Relaxed structures from a DFT study of Ru(EtCp)2 adsorbed on bare TiN(111), ending in Ti

They can include metastable forms and reference structures, such as a clean host or a free molecule. Learned potentials proposed many of the starting structures, and made any amorphous part.

A slab (C14H18N57O19RuTi76, net moment 8.5 μB), relaxed in r2SCAN+rVV10 with the first 76 atoms held:
185
Lattice="13.0203 0 0 -6.5102 11.2759 0 0 0 32" pbc="T T F"
O 1.713 0.198 5
O 6.853 0.791 5
O 11.992 1.385 5
O 4.112 1.978 5
O 9.251 2.572 5
O 1.371 3.165 5
O 6.51 3.759 5
O -1.371 4.352 5
O 3.769 4.946 5
O 8.909 5.539 5
O 1.028 6.133 5
O 6.168 6.726 5
O -1.713 7.319 5
O 3.426 7.913 5
O -4.454 8.506 5
O 0.685 9.1 5
O 5.825 9.693 5
O -2.056 10.287 5
O 3.084 10.88 5
Ti 3.426 0.396 5.95
Ti 8.566 0.989 5.95
Ti 0.685 1.583 5.95
Ti 5.825 2.176 5.95
Ti 10.964 2.769 5.95
Ti 3.084 3.363 5.95
Ti 8.223 3.957 5.95
Ti 0.343 4.55 5.95
Ti 5.482 5.143 5.95
Ti -2.398 5.737 5.95
Ti 2.741 6.33 5.95
Ti 7.881 6.924 5.95
Ti 0 7.517 5.95
Ti 5.14 8.111 5.95
Ti -2.741 8.704 5.95
Ti 2.398 9.298 5.95
Ti -5.482 9.891 5.95
Ti -0.343 10.485 5.95
Ti 4.797 11.078 5.95
N 0 0 7.17
N 5.14 0.594 7.17
N 10.279 1.187 7.17
N 2.398 1.78 7.17
N 7.538 2.374 7.17
N -0.343 2.967 7.17
N 4.797 3.561 7.17
N 9.937 4.154 7.17
N 2.056 4.748 7.17
N 7.195 5.341 7.17
N -0.685 5.935 7.17
N 4.454 6.528 7.17
N -3.426 7.122 7.17
N 1.713 7.715 7.17
N 6.853 8.309 7.17
N -1.028 8.902 7.17
N 4.112 9.495 7.17
N -3.769 10.089 7.17
N 1.371 10.682 7.17
Ti 1.713 0.198 8.389
Ti 6.853 0.791 8.389
Ti 11.992 1.385 8.389
Ti 4.112 1.978 8.389
Ti 9.251 2.572 8.389
Ti 1.371 3.165 8.389
Ti 6.51 3.759 8.389
Ti -1.371 4.352 8.389
Ti 3.769 4.946 8.389
Ti 8.909 5.539 8.389
Ti 1.028 6.133 8.389
Ti 6.168 6.726 8.389
Ti -1.713 7.319 8.389
Ti 3.426 7.913 8.389
Ti -4.454 8.506 8.389
Ti 0.685 9.1 8.389
Ti 5.825 9.693 8.389
Ti -2.056 10.287 8.389
Ti 3.084 10.88 8.389
N 3.433 0.39 9.623
N 8.563 0.99 9.627
N 0.689 1.586 9.616
N 5.83 2.172 9.625
N 10.967 2.783 9.618
N 3.089 3.365 9.62
N 8.217 3.957 9.629
N 0.346 4.56 9.617
N 5.479 5.149 9.631
N -2.401 5.743 9.625
N 2.741 6.342 9.636
N 7.875 6.924 9.629
N 0.006 7.523 9.635
N 5.133 8.104 9.635
N -2.735 8.701 9.63
N 2.394 9.299 9.63
N -5.485 9.884 9.624
N -0.343 10.475 9.635
N 4.797 11.081 9.618
Ti 0.007 0.01 10.84
Ti 10.281 1.215 10.84
Ti -0.334 2.982 10.845
Ti 4.122 9.495 10.835
Ti 5.148 0.585 10.87
Ti 2.404 1.776 10.852
Ti 7.544 2.367 10.878
Ti 4.803 3.561 10.861
Ti 9.931 4.17 10.857
Ti 2.075 4.749 10.852
Ti 7.194 5.339 10.87
Ti -0.696 5.955 10.869
Ti 4.457 6.524 10.898
Ti -3.452 7.122 10.859
Ti 1.713 7.751 10.897
Ti 6.832 8.302 10.881
Ti -1.019 8.884 10.904
Ti -3.764 10.083 10.86
Ti 1.362 10.699 10.861
N 12.008 1.421 12.028
N 1.028 6.138 12.026
N 3.099 10.899 12.034
N 1.715 0.197 12.065
N 6.859 0.782 12.097
N 4.118 1.97 12.072
N 9.263 2.577 12.073
N 1.377 3.157 12.057
N 6.51 3.763 12.085
N -1.38 4.358 12.058
N 3.776 4.936 12.081
N 8.897 5.544 12.096
N 6.137 6.744 12.121
N -1.719 7.318 12.089
N 3.407 7.914 12.102
N -4.463 8.504 12.079
N 0.675 9.087 12.146
N 5.82 9.682 12.076
N -2.049 10.278 12.091
Ti 4.829 11.08 13.139
Ti 3.417 0.385 13.198
Ti 8.594 0.955 13.236
Ti 0.674 1.576 13.179
Ti 5.837 2.179 13.193
Ti 10.977 2.771 13.174
Ti 3.1 3.338 13.17
Ti 8.228 3.94 13.207
Ti 0.349 4.545 13.18
Ti 5.471 5.149 13.204
Ti -2.402 5.743 13.182
Ti 7.849 6.941 13.211
Ti -2.74 8.687 13.195
Ti -5.474 9.889 13.178
Ti -0.355 10.478 13.239
Ti 2.688 6.274 13.279
Ti 5.005 8.167 13.326
Ti 2.391 9.366 13.304
Ti 0.057 7.423 13.378
C 4.238 10.019 14.831
C 0.926 5.666 14.914
C 2.862 10.779 14.926
H 5.102 10.785 15.012
H 0.315 4.677 15.111
H 6.263 0.191 15.15
H 9.518 0.599 15.162
H -0.718 7.215 15.344
Ru 2.282 7.88 15.443
H 3.024 4.945 15.456
H -0.521 9.674 15.453
C 2.241 5.685 15.644
C 0.332 6.887 15.564
C 4.228 8.993 15.896
C -0.313 10.655 15.917
C 2.168 10.043 16.03
H 5.148 8.521 16.225
H -1.19 10.922 16.508
C 0.97 10.622 16.726
C 3.12 9.246 16.759
C 0.894 7.057 16.888
H 7.719 0.374 17.04
C 2.085 6.279 16.951
H 4.852 6.367 17.11
H 4.408 4.671 17.262
H 0.796 10.051 17.642
H 0.472 7.645 17.691
C 4.389 5.635 17.775
H 3.045 8.975 17.804
C 2.965 6.044 18.136
H 2.506 5.258 18.749
H 5.004 5.544 18.67
H 2.973 6.939 18.766

A slab (C14H18N57O19RuTi76, net moment 8.8 μB), relaxed in r2SCAN+rVV10 with the first 76 atoms held:
185
Lattice="13.0203 0 0 -6.5102 11.2759 0 0 0 32" pbc="T T F"
O 1.713 0.198 5
O 6.853 0.791 5
O 11.992 1.385 5
O 4.112 1.978 5
O 9.251 2.572 5
O 1.371 3.165 5
O 6.51 3.759 5
O -1.371 4.352 5
O 3.769 4.946 5
O 8.909 5.539 5
O 1.028 6.133 5
O 6.168 6.726 5
O -1.713 7.319 5
O 3.426 7.913 5
O -4.454 8.506 5
O 0.685 9.1 5
O 5.825 9.693 5
O -2.056 10.287 5
O 3.084 10.88 5
Ti 3.426 0.396 5.95
Ti 8.566 0.989 5.95
Ti 0.685 1.583 5.95
Ti 5.825 2.176 5.95
Ti 10.964 2.769 5.95
Ti 3.084 3.363 5.95
Ti 8.223 3.957 5.95
Ti 0.343 4.55 5.95
Ti 5.482 5.143 5.95
Ti -2.398 5.737 5.95
Ti 2.741 6.33 5.95
Ti 7.881 6.924 5.95
Ti 0 7.517 5.95
Ti 5.14 8.111 5.95
Ti -2.741 8.704 5.95
Ti 2.398 9.298 5.95
Ti -5.482 9.891 5.95
Ti -0.343 10.485 5.95
Ti 4.797 11.078 5.95
N 0 0 7.17
N 5.14 0.594 7.17
N 10.279 1.187 7.17
N 2.398 1.78 7.17
N 7.538 2.374 7.17
N -0.343 2.967 7.17
N 4.797 3.561 7.17
N 9.937 4.154 7.17
N 2.056 4.748 7.17
N 7.195 5.341 7.17
N -0.685 5.935 7.17
N 4.454 6.528 7.17
N -3.426 7.122 7.17
N 1.713 7.715 7.17
N 6.853 8.309 7.17
N -1.028 8.902 7.17
N 4.112 9.495 7.17
N -3.769 10.089 7.17
N 1.371 10.682 7.17
Ti 1.713 0.198 8.389
Ti 6.853 0.791 8.389
Ti 11.992 1.385 8.389
Ti 4.112 1.978 8.389
Ti 9.251 2.572 8.389
Ti 1.371 3.165 8.389
Ti 6.51 3.759 8.389
Ti -1.371 4.352 8.389
Ti 3.769 4.946 8.389
Ti 8.909 5.539 8.389
Ti 1.028 6.133 8.389
Ti 6.168 6.726 8.389
Ti -1.713 7.319 8.389
Ti 3.426 7.913 8.389
Ti -4.454 8.506 8.389
Ti 0.685 9.1 8.389
Ti 5.825 9.693 8.389
Ti -2.056 10.287 8.389
Ti 3.084 10.88 8.389
N 3.428 0.395 9.623
N 8.573 0.993 9.63
N 0.683 1.587 9.627
N 5.821 2.178 9.623
N 10.971 2.768 9.635
N 3.075 3.371 9.632
N 8.223 3.954 9.623
N 0.342 4.545 9.634
N 5.475 5.145 9.625
N -2.395 5.732 9.62
N 2.735 6.329 9.632
N 7.88 6.923 9.62
N 0.006 7.517 9.624
N 5.135 8.114 9.627
N -2.732 8.696 9.618
N 2.402 9.302 9.629
N -5.482 9.889 9.622
N -0.339 10.49 9.626
N 4.793 11.087 9.634
Ti 2.409 1.78 10.841
Ti -3.755 10.071 10.846
Ti 6.509 11.268 10.832
Ti 5.133 0.597 10.87
Ti 10.279 1.202 10.899
Ti 7.53 2.371 10.857
Ti -0.319 2.952 10.897
Ti 4.787 3.562 10.869
Ti 9.928 4.142 10.859
Ti 2.03 4.754 10.9
Ti 7.188 5.343 10.854
Ti -0.664 5.938 10.868
Ti 4.447 6.529 10.866
Ti -3.422 7.111 10.854
Ti 1.722 7.733 10.862
Ti 6.853 8.307 10.859
Ti -1.019 8.9 10.857
Ti 4.114 9.512 10.88
Ti 1.375 10.688 10.868
N 1.723 0.165 12.045
N -1.366 4.348 12.031
N -4.437 8.488 12.045
N 6.855 0.793 12.081
N 11.995 1.395 12.111
N 4.104 1.99 12.082
N 9.239 2.573 12.079
N 1.364 3.183 12.127
N 6.5 3.762 12.073
N 3.755 4.943 12.092
N 8.897 5.538 12.062
N 1.026 6.141 12.098
N 6.163 6.725 12.077
N -1.709 7.329 12.063
N 3.424 7.919 12.086
N 0.692 9.11 12.088
N 5.812 9.707 12.079
N -2.054 10.268 12.061
N 3.107 10.897 12.108
Ti 3.418 0.412 13.187
Ti 8.578 0.997 13.199
Ti 5.825 2.173 13.2
Ti 3.073 3.378 13.212
Ti 8.201 3.951 13.169
Ti 5.474 5.146 13.211
Ti -2.397 5.737 13.184
Ti 2.726 6.331 13.205
Ti 7.883 6.931 13.186
Ti 0.004 7.528 13.183
Ti 5.136 8.111 13.2
Ti -2.749 8.705 13.182
Ti 2.42 9.313 13.215
Ti -5.515 9.869 13.17
Ti -0.353 10.492 13.2
Ti 0.73 1.567 13.267
Ti 10.949 2.842 13.323
Ti 4.856 11.129 13.266
Ti 0.243 4.559 13.377
C 1.999 0.69 14.895
C -1.676 4.681 14.904
C -5.796 11.122 14.941
H 2.913 0.024 15.088
H -2.356 5.617 15.118
H -5.52 10.005 15.092
H 9.82 2.984 15.196
H 3.535 2.927 15.449
Ru -0.241 2.525 15.461
C 10.799 3.414 15.515
H 0.382 5.475 15.513
C -0.383 4.695 15.67
C 1.825 1.72 15.953
C -0.048 0.369 16.097
C 3.018 2.533 16.354
H 5.628 11.103 16.527
H 9.946 0.832 16.709
C 0.766 1.293 16.824
H 3.773 1.843 16.762
C -1.758 3.269 16.878
H 2.165 4.451 16.856
H 8.702 2.039 17.02
C -0.589 4.074 16.963
C 2.794 3.686 17.313
C 9.544 1.508 17.468
H 3.746 4.149 17.574
H 0.037 4.194 17.835
H 0.631 1.587 17.856
C 10.609 2.477 17.967
H 2.321 3.348 18.238
H 9.154 0.905 18.288
H 11.376 1.938 18.534
H 10.156 3.18 18.677

A slab (C14H18N57O19RuTi76, net moment 7.1 μB), relaxed in r2SCAN+rVV10 with the first 76 atoms held:
185
Lattice="13.0203 0 0 -6.5102 11.2759 0 0 0 32" pbc="T T F"
O 1.713 0.198 5
O 6.853 0.791 5
O 11.992 1.385 5
O 4.112 1.978 5
O 9.251 2.572 5
O 1.371 3.165 5
O 6.51 3.759 5
O -1.371 4.352 5
O 3.769 4.946 5
O 8.909 5.539 5
O 1.028 6.133 5
O 6.168 6.726 5
O -1.713 7.319 5
O 3.426 7.913 5
O -4.454 8.506 5
O 0.685 9.1 5
O 5.825 9.693 5
O -2.056 10.287 5
O 3.084 10.88 5
Ti 3.426 0.396 5.95
Ti 8.566 0.989 5.95
Ti 0.685 1.583 5.95
Ti 5.825 2.176 5.95
Ti 10.964 2.769 5.95
Ti 3.084 3.363 5.95
Ti 8.223 3.957 5.95
Ti 0.343 4.55 5.95
Ti 5.482 5.143 5.95
Ti -2.398 5.737 5.95
Ti 2.741 6.33 5.95
Ti 7.881 6.924 5.95
Ti 0 7.517 5.95
Ti 5.14 8.111 5.95
Ti -2.741 8.704 5.95
Ti 2.398 9.298 5.95
Ti -5.482 9.891 5.95
Ti -0.343 10.485 5.95
Ti 4.797 11.078 5.95
N 0 0 7.17
N 5.14 0.594 7.17
N 10.279 1.187 7.17
N 2.398 1.78 7.17
N 7.538 2.374 7.17
N -0.343 2.967 7.17
N 4.797 3.561 7.17
N 9.937 4.154 7.17
N 2.056 4.748 7.17
N 7.195 5.341 7.17
N -0.685 5.935 7.17
N 4.454 6.528 7.17
N -3.426 7.122 7.17
N 1.713 7.715 7.17
N 6.853 8.309 7.17
N -1.028 8.902 7.17
N 4.112 9.495 7.17
N -3.769 10.089 7.17
N 1.371 10.682 7.17
Ti 1.713 0.198 8.389
Ti 6.853 0.791 8.389
Ti 11.992 1.385 8.389
Ti 4.112 1.978 8.389
Ti 9.251 2.572 8.389
Ti 1.371 3.165 8.389
Ti 6.51 3.759 8.389
Ti -1.371 4.352 8.389
Ti 3.769 4.946 8.389
Ti 8.909 5.539 8.389
Ti 1.028 6.133 8.389
Ti 6.168 6.726 8.389
Ti -1.713 7.319 8.389
Ti 3.426 7.913 8.389
Ti -4.454 8.506 8.389
Ti 0.685 9.1 8.389
Ti 5.825 9.693 8.389
Ti -2.056 10.287 8.389
Ti 3.084 10.88 8.389
N 3.431 0.396 9.627
N 8.563 0.983 9.629
N 0.688 1.589 9.625
N 5.822 2.172 9.628
N 10.962 2.773 9.626
N 3.086 3.359 9.622
N 8.219 3.957 9.622
N 0.34 4.55 9.617
N 5.48 5.141 9.627
N -2.404 5.737 9.623
N 2.744 6.343 9.625
N 7.875 6.926 9.625
N 0.001 7.519 9.627
N 5.14 8.12 9.63
N -2.737 8.703 9.629
N 2.403 9.303 9.632
N -5.483 9.891 9.629
N -0.339 10.483 9.633
N 4.799 11.079 9.628
Ti 2.062 4.744 10.818
Ti -0.69 5.938 10.847
Ti 4.483 6.535 10.849
Ti 0.005 0.022 10.859
Ti 5.146 0.584 10.868
Ti 10.287 1.198 10.862
Ti 2.413 1.775 10.871
Ti 7.529 2.372 10.862
Ti -0.352 2.974 10.855
Ti 4.785 3.56 10.87
Ti 9.926 4.163 10.865
Ti 7.194 5.336 10.864
Ti -3.434 7.115 10.86
Ti 1.693 7.749 10.866
Ti 6.845 8.313 10.88
Ti -1.027 8.897 10.875
Ti 4.112 9.495 10.891
Ti -3.763 10.093 10.864
Ti 1.376 10.674 10.884
N 1.372 3.176 12.019
N 1.014 6.117 12.005
N 1.715 0.213 12.087
N 6.843 0.787 12.085
N 12 1.403 12.074
N 4.104 1.99 12.102
N 9.249 2.574 12.075
N 6.498 3.761 12.082
N -1.367 4.351 12.085
N 3.778 4.939 12.063
N 8.881 5.541 12.069
N 6.162 6.719 12.088
N -1.704 7.311 12.09
N 3.44 7.941 12.079
N -4.451 8.507 12.08
N 0.684 9.082 12.112
N 5.829 9.696 12.085
N -2.054 10.288 12.094
N 3.086 10.882 12.095
Ti 2.729 6.326 13.095
Ti 3.429 0.416 13.208
Ti 8.549 1.003 13.186
Ti 0.688 1.639 13.199
Ti 5.815 2.178 13.204
Ti 10.965 2.763 13.194
Ti 8.223 3.962 13.193
Ti 5.483 5.14 13.219
Ti -2.397 5.729 13.179
Ti 7.87 6.923 13.181
Ti -2.727 8.693 13.206
Ti -5.463 9.904 13.18
Ti -0.327 10.454 13.197
Ti 4.801 11.059 13.197
Ti 2.991 3.426 13.268
Ti 0.355 4.565 13.27
Ti 0.051 7.417 13.263
Ti 5.133 8.118 13.342
Ti 2.413 9.302 13.342
H -0.851 5.89 14.17
H 1.295 3.066 14.373
C 1.344 6.126 14.826
C 4.222 9.707 14.839
C 2.544 5.234 14.905
H 5.234 4.023 15.125
H 4.735 10.696 15.144
H 5.966 8.239 15.258
H 2.03 10.192 15.363
C 4.898 8.512 15.498
C 2.904 9.537 15.564
Ru 2.984 7.336 15.664
H 5.63 5.613 15.911
C 5.367 4.568 16.096
C 1.03 6.525 16.173
C 2.927 5.184 16.297
H 0.188 7.14 16.464
H 6.214 4.073 16.572
C 4.077 4.434 16.891
C 4.439 8.381 16.863
C 3.165 9.039 16.895
H 3.812 3.373 16.968
C 1.981 5.944 17.055
H 5.736 6.925 17.712
H 2.515 9.143 17.752
H 4.234 4.789 17.914
C 5.255 7.862 18.005
H 2.004 6.077 18.128
H 6.076 8.573 18.164
H 3.68 6.964 19.202
C 4.491 7.684 19.309
H 4.06 8.629 19.646
H 5.156 7.325 20.095

A slab (C14H18N57O19RuTi76, net moment 4.5 μB), relaxed in r2SCAN+rVV10 with the first 76 atoms held:
185
Lattice="13.0203 0 0 -6.5102 11.2759 0 0 0 32" pbc="T T F"
O 1.713 0.198 5
O 6.853 0.791 5
O 11.992 1.385 5
O 4.112 1.978 5
O 9.251 2.572 5
O 1.371 3.165 5
O 6.51 3.759 5
O -1.371 4.352 5
O 3.769 4.946 5
O 8.909 5.539 5
O 1.028 6.133 5
O 6.168 6.726 5
O -1.713 7.319 5
O 3.426 7.913 5
O -4.454 8.506 5
O 0.685 9.1 5
O 5.825 9.693 5
O -2.056 10.287 5
O 3.084 10.88 5
Ti 3.426 0.396 5.95
Ti 8.566 0.989 5.95
Ti 0.685 1.583 5.95
Ti 5.825 2.176 5.95
Ti 10.964 2.769 5.95
Ti 3.084 3.363 5.95
Ti 8.223 3.957 5.95
Ti 0.343 4.55 5.95
Ti 5.482 5.143 5.95
Ti -2.398 5.737 5.95
Ti 2.741 6.33 5.95
Ti 7.881 6.924 5.95
Ti 0 7.517 5.95
Ti 5.14 8.111 5.95
Ti -2.741 8.704 5.95
Ti 2.398 9.298 5.95
Ti -5.482 9.891 5.95
Ti -0.343 10.485 5.95
Ti 4.797 11.078 5.95
N 0 0 7.17
N 5.14 0.594 7.17
N 10.279 1.187 7.17
N 2.398 1.78 7.17
N 7.538 2.374 7.17
N -0.343 2.967 7.17
N 4.797 3.561 7.17
N 9.937 4.154 7.17
N 2.056 4.748 7.17
N 7.195 5.341 7.17
N -0.685 5.935 7.17
N 4.454 6.528 7.17
N -3.426 7.122 7.17
N 1.713 7.715 7.17
N 6.853 8.309 7.17
N -1.028 8.902 7.17
N 4.112 9.495 7.17
N -3.769 10.089 7.17
N 1.371 10.682 7.17
Ti 1.713 0.198 8.389
Ti 6.853 0.791 8.389
Ti 11.992 1.385 8.389
Ti 4.112 1.978 8.389
Ti 9.251 2.572 8.389
Ti 1.371 3.165 8.389
Ti 6.51 3.759 8.389
Ti -1.371 4.352 8.389
Ti 3.769 4.946 8.389
Ti 8.909 5.539 8.389
Ti 1.028 6.133 8.389
Ti 6.168 6.726 8.389
Ti -1.713 7.319 8.389
Ti 3.426 7.913 8.389
Ti -4.454 8.506 8.389
Ti 0.685 9.1 8.389
Ti 5.825 9.693 8.389
Ti -2.056 10.287 8.389
Ti 3.084 10.88 8.389
N 3.423 0.394 9.623
N 8.557 0.986 9.623
N 0.682 1.583 9.62
N 5.823 2.176 9.626
N 10.964 2.77 9.624
N 3.086 3.368 9.621
N 8.223 3.958 9.623
N 0.338 4.553 9.621
N 5.484 5.149 9.625
N -2.399 5.739 9.627
N 2.744 6.335 9.62
N 7.883 6.926 9.629
N 0.001 7.518 9.628
N 5.142 8.116 9.63
N -2.74 8.705 9.631
N 2.401 9.301 9.626
N -5.487 9.887 9.629
N -0.347 10.484 9.629
N 4.795 11.075 9.624
Ti 0.004 0.017 10.848
Ti 2.39 1.795 10.834
Ti 2.055 4.763 10.848
Ti 5.142 0.608 10.86
Ti 10.261 1.17 10.851
Ti 7.532 2.393 10.856
Ti -0.339 2.97 10.868
Ti 4.801 3.56 10.862
Ti 9.928 4.155 10.866
Ti 7.211 5.339 10.86
Ti -0.684 5.934 10.866
Ti 4.458 6.544 10.875
Ti -3.424 7.128 10.878
Ti 1.722 7.712 10.863
Ti 6.852 8.306 10.866
Ti -1.027 8.894 10.864
Ti 4.103 9.497 10.866
Ti -3.782 10.077 10.867
Ti 1.366 10.676 10.876
N 1.68 0.207 12.078
N 6.853 0.8 12.072
N 11.99 1.392 12.064
N 4.108 2.001 12.062
N 9.249 2.575 12.079
N 1.365 3.18 12.063
N 6.499 3.753 12.088
N -1.377 4.356 12.081
N 3.768 4.95 12.067
N 8.923 5.532 12.081
N 1.023 6.132 12.08
N 6.175 6.715 12.077
N -1.709 7.323 12.092
N 3.415 7.92 12.095
N -4.454 8.489 12.086
N 0.69 9.088 12.065
N 5.832 9.699 12.091
N -2.054 10.287 12.078
N 3.08 10.869 12.086
Ti 3.391 0.411 13.15
Ti 8.564 1.006 13.175
Ti 10.973 2.766 13.19
Ti 3.067 3.37 13.158
Ti 8.188 3.938 13.202
Ti 0.341 4.531 13.203
Ti 5.477 5.13 13.185
Ti -2.401 5.749 13.2
Ti 2.726 6.326 13.194
Ti 7.867 6.92 13.181
Ti 0.016 7.521 13.181
Ti 2.389 9.318 13.188
Ti 4.837 11.073 13.201
Ti 0.657 1.559 13.265
Ti 5.811 2.1 13.26
Ti 5.116 8.107 13.292
Ti -2.79 8.735 13.264
Ti -5.436 9.883 13.277
Ti -0.341 10.495 13.256
H 6.852 8.221 14.15
H 7.549 2.362 14.192
C 12.911 0.066 14.622
H -4.107 9.031 14.819
C 5.111 0.385 14.868
H -0.483 9.453 14.875
H 4.617 7.212 14.965
C 4.607 9.513 15.056
C 1.15 0.477 15.271
H 1.465 1.543 15.27
H 3.702 10.114 15.297
C -1.188 10.253 15.29
Ru -3.39 10.519 15.31
C 5.846 10.277 15.455
C 4.495 8.138 15.672
C 4.46 0.944 16.034
H 4.109 1.966 16.102
H 3.503 7.944 16.082
H 5.255 7.942 16.429
C -5.226 10.979 16.494
C -1.592 10.034 16.65
C 6.662 10.093 16.56
H -1.126 7.974 16.705
C -2.126 11.264 17.091
H 1.712 0.117 17.397
C -1.398 8.764 17.413
H 6.503 9.383 17.359
H -3.465 8.157 17.541
H 3.961 0.174 18.068
H -0.539 8.887 18.084
C -2.623 8.334 18.213
H -2.42 7.416 18.767
H -2.92 9.1 18.933

A slab (C14H18N57O19RuTi76, net moment 4.9 μB), relaxed in r2SCAN+rVV10 with the first 76 atoms held:
185
Lattice="13.0203 0 0 -6.5102 11.2759 0 0 0 32" pbc="T T F"
O 1.713 0.198 5
O 6.853 0.791 5
O 11.992 1.385 5
O 4.112 1.978 5
O 9.251 2.572 5
O 1.371 3.165 5
O 6.51 3.759 5
O -1.371 4.352 5
O 3.769 4.946 5
O 8.909 5.539 5
O 1.028 6.133 5
O 6.168 6.726 5
O -1.713 7.319 5
O 3.426 7.913 5
O -4.454 8.506 5
O 0.685 9.1 5
O 5.825 9.693 5
O -2.056 10.287 5
O 3.084 10.88 5
Ti 3.426 0.396 5.95
Ti 8.566 0.989 5.95
Ti 0.685 1.583 5.95
Ti 5.825 2.176 5.95
Ti 10.964 2.769 5.95
Ti 3.084 3.363 5.95
Ti 8.223 3.957 5.95
Ti 0.343 4.55 5.95
Ti 5.482 5.143 5.95
Ti -2.398 5.737 5.95
Ti 2.741 6.33 5.95
Ti 7.881 6.924 5.95
Ti 0 7.517 5.95
Ti 5.14 8.111 5.95
Ti -2.741 8.704 5.95
Ti 2.398 9.298 5.95
Ti -5.482 9.891 5.95
Ti -0.343 10.485 5.95
Ti 4.797 11.078 5.95
N 0 0 7.17
N 5.14 0.594 7.17
N 10.279 1.187 7.17
N 2.398 1.78 7.17
N 7.538 2.374 7.17
N -0.343 2.967 7.17
N 4.797 3.561 7.17
N 9.937 4.154 7.17
N 2.056 4.748 7.17
N 7.195 5.341 7.17
N -0.685 5.935 7.17
N 4.454 6.528 7.17
N -3.426 7.122 7.17
N 1.713 7.715 7.17
N 6.853 8.309 7.17
N -1.028 8.902 7.17
N 4.112 9.495 7.17
N -3.769 10.089 7.17
N 1.371 10.682 7.17
Ti 1.713 0.198 8.389
Ti 6.853 0.791 8.389
Ti 11.992 1.385 8.389
Ti 4.112 1.978 8.389
Ti 9.251 2.572 8.389
Ti 1.371 3.165 8.389
Ti 6.51 3.759 8.389
Ti -1.371 4.352 8.389
Ti 3.769 4.946 8.389
Ti 8.909 5.539 8.389
Ti 1.028 6.133 8.389
Ti 6.168 6.726 8.389
Ti -1.713 7.319 8.389
Ti 3.426 7.913 8.389
Ti -4.454 8.506 8.389
Ti 0.685 9.1 8.389
Ti 5.825 9.693 8.389
Ti -2.056 10.287 8.389
Ti 3.084 10.88 8.389
N 3.429 0.405 9.619
N 8.566 0.988 9.633
N 0.685 1.585 9.628
N 5.829 2.186 9.627
N 10.965 2.764 9.627
N 3.084 3.366 9.628
N 8.223 3.955 9.631
N 0.342 4.543 9.625
N 5.479 5.147 9.63
N -2.395 5.729 9.62
N 2.737 6.331 9.631
N 7.871 6.924 9.623
N 0.008 7.509 9.615
N 5.132 8.111 9.625
N -2.742 8.707 9.615
N 2.398 9.296 9.632
N -5.482 9.899 9.621
N -0.337 10.495 9.623
N 4.797 11.078 9.636
Ti 4.802 3.581 10.849
Ti -3.433 7.101 10.807
Ti 6.84 8.348 10.84
Ti -1.009 8.897 10.818
Ti -3.776 10.116 10.834
Ti 5.139 0.619 10.876
Ti 10.278 1.184 10.879
Ti 2.41 1.785 10.872
Ti 7.547 2.37 10.873
Ti -0.347 2.965 10.87
Ti 9.938 4.141 10.873
Ti 2.035 4.748 10.861
Ti 7.194 5.324 10.853
Ti -0.684 5.928 10.864
Ti 4.441 6.529 10.864
Ti 1.704 7.711 10.882
Ti 4.106 9.49 10.871
Ti 1.369 10.681 10.879
Ti -6.503 11.273 10.883
N 6.169 6.735 12.039
N -1.695 7.29 11.999
N -2.05 10.331 12.011
N 1.718 0.188 12.096
N 6.847 0.794 12.089
N 11.987 1.387 12.099
N 4.113 1.991 12.085
N 9.24 2.574 12.101
N 1.35 3.174 12.077
N 6.511 3.757 12.097
N -1.373 4.354 12.095
N 3.754 4.947 12.07
N 8.92 5.527 12.085
N 1.021 6.13 12.096
N 3.421 7.902 12.105
N -4.452 8.524 12.054
N 0.676 9.099 12.091
N 5.842 9.689 12.116
N 3.083 10.884 12.104
Ti -2.64 8.698 13.087
Ti 8.537 0.996 13.215
Ti 0.689 1.575 13.188
Ti 5.801 2.167 13.196
Ti 10.947 2.795 13.219
Ti 3.072 3.348 13.17
Ti 8.205 3.986 13.233
Ti 0.336 4.564 13.204
Ti -2.406 5.795 13.208
Ti 2.765 6.331 13.234
Ti 7.871 6.964 13.186
Ti -0.029 7.519 13.224
Ti 5.22 8.095 13.237
Ti 2.39 9.29 13.21
Ti -0.38 10.473 13.211
Ti 4.815 11.066 13.214
Ti 3.39 0.348 13.267
Ti -5.433 9.829 13.314
Ti 5.45 5.146 13.366
C -1.949 9.561 14.912
C -3.229 7.528 14.953
Ru 6.849 7.767 15.008
C -1.829 8.08 14.956
C -3.419 9.94 14.965
C 5.344 3.655 15.106
C 4.061 4.322 15.055
H 2.949 0.907 15.172
H 3.086 3.813 15.229
H 8.534 4.024 15.234
H 5.441 2.57 15.313
C 4.265 5.726 15.284
C -4.205 8.674 15.333
C 6.353 4.623 15.446
H -1.197 10.169 15.431
H -3.352 6.594 15.509
H -1.019 7.613 15.528
C 5.687 5.928 15.592
H 3.478 6.412 15.609
C -3.747 11.207 15.734
H -4.828 11.23 15.904
C 7.715 4.306 15.971
H 8.119 5.225 16.409
H -4.442 8.692 16.421
H 7.413 2.233 16.529
H 5.963 6.587 16.455
H 4.575 0.284 16.894
C 7.733 3.17 16.99
C 3.51 0.106 17.056
H 8.745 3.02 17.371
H 3.106 0.959 17.605
H -3.108 10.49 17.677
H 7.069 3.395 17.827
